Simulation summary

C54 TiGe2 (space group Fddd), neutral Ti vacancy, 36-atom cell by r2SCAN => near-Fermi-level density of states (DOS, window half-width ≈ 0.4 eV) 0.423 states/eV per atom